First-principles data

According to SOGGA11, ZnZrMg (P4/nmm) has a density of states N(E) averaged over approximately E$_{F}$ ± 0.2 eV of 0.637 states/eV per atom.

According to r²SCAN, AgLa$_{5}$ (P4/mmm) (+3% equibiaxial strain in (110), other strain components zero) has a density of states N(E) averaged over approximately E$_{F}$ ± 0.2 eV of 1.585 states/eV per atom, an energy relative to the unstrained structure of 10.69 meV/atom and a mean in-plane stress (negative in compression) of 1.494 GPa.

According to vdW-DF-cx, VP (I4$_{1}$md) (lattice parameters set to WP values) has a density of states N(E) averaged over approximately E$_{F}$ ± 0.2 eV of 0.348 states/eV per atom and an average Fermi velocity of 2.163 10⁵ m/s.

According to optB88-vdW, Hf2CSn MAX phase (P63/mmc) has a density of states N(E) averaged over approximately E$_{F}$ ± 0.2 eV of 0.375 states/eV per atom.

According to TM, CuAgTi$_{2}$ (P4mm) has a density of states N(E) averaged over approximately E$_{F}$ ± 0.2 eV of 0.594 states/eV per atom and an average Fermi velocity of 3.610 10⁵ m/s.

According to HSE06, ordered Sn$_{0.25}$Si$_{0.75}$ (Cmcm) ((100)-plane biaxial strain: -2.25%) has a density of states N(E) averaged over approximately E$_{F}$ ± 0.2 eV of 0.146 states/eV per atom.

According to LDA, PtNi2Cu3 (P-6m2) has a density of states N(E) averaged over approximately E$_{F}$ ± 0.2 eV of 0.739 states/eV per atom.

At the rVV10 level, ordered ZrS$_{1.5}$Te$_{0.5}$ (P3m1) ((0001)-plane biaxial strain: +1%) shows a density of states N(E) averaged over approximately E$_{F}$ ± 0.2 eV of 0.262 states/eV per atom, an energy relative to the unstrained structure of 1.637 meV/atom and a mean in-plane stress (negative in compression) of 1.125 GPa.

According to HSE06, HfTiWSn (P4mm) has a density of states N(E) averaged over approximately E$_{F}$ ± 0.2 eV of 0.382 states/eV per atom and an average Fermi velocity of 4.080 10⁵ m/s.

At the M06-SX level, ZnRuTi$_{2}$ (P4/mmm) shows a density of states N(E) averaged over approximately E$_{F}$ ± 0.2 eV of 0.141 states/eV per atom.

At the MS-PBEl level, Ta2WCN2 (Pm) (on the lattice of Ta2NbCN2) shows a density of states N(E) averaged over approximately E$_{F}$ ± 0.2 eV of 0.150 states/eV per atom.

At the HSE06 level, GaZnBa (Imm2) shows a density of states N(E) averaged over approximately E$_{F}$ ± 0.2 eV of 0.372 states/eV per atom.

At the vdW-DF-cx level, BaNi2Ga2 (I4/mmm) (remark: doubtful: it relaxed to a cell whose proportions differ from the given one's by over 8%) shows a density of states N(E) averaged over approximately E$_{F}$ ± 0.2 eV of 0.701 states/eV per atom.

At the r²SCAN+SOC level, Ga$_{2}$Mo$_{2}$LaC (P4/mmm) shows a density of states N(E) averaged over approximately E$_{F}$ ± 0.2 eV of 0.432 states/eV per atom.

According to OFR2, Nb$_{4}$CSb$_{2}$P (P-3m1) (lattice parameters set to Zr$_{4}$CSb$_{2}$P values) has a density of states N(E) averaged over approximately E$_{F}$ ± 0.2 eV of 0.542 states/eV per atom.

According to rev-vdW-DF2, Pb$_{2}$PtRhTi$_{2}$ (P-6m2) (lattice parameters set to Ti$_{2}$RhPtAl$_{2}$ values) has a density of states N(E) averaged over approximately E$_{F}$ ± 0.2 eV of 0.660 states/eV per atom.